DFT results

compound	space group	system	method	remark	principal ²⁹Si hyperfine value (smallest in size) [MHz]	principal ²⁹Si hyperfine value (middle in size) [MHz]	principal ²⁹Si hyperfine value (largest in size) [MHz]
4H-silicon carbide	P63mc, hexagonal	Ag replacing Si, 4H polytype, charge +1, spin 1, on the hexagonal site of Si, about C1 symmetry, nucleus: Si with 4 C at 1.86 to 1.89 Å, 1.86 Å from the atom with the most spin	HSE06 hybrid DFT	the isotropic part lacks core polarization	11.3	11.5	11.8